[HSE06-D3(BJ)//r²SCAN+rVV10] amorphous SiO2 with 4.1 OH per nm², reaction O-H* + TiCl4 → O-TiCl3* + HCl at a full inhibitor layer of bis(dimethylamino)dimethylsilane (bound by SiMe2(NMe2)2 + H* → SiC4H12N* + C2H7N; 2.1 per nm²), less one molecule per cell,, 1.45 nm² cell (remark: not checked against measurements; one patch of a glass that a learned potential made; the reference layer relaxed to a lower form; the slab has a lower form): adsorbed-product state energy with respect to the isolated reactants = -0.17 eV, ΔE_rxn (separated reactants → separated products) = 0.05 eV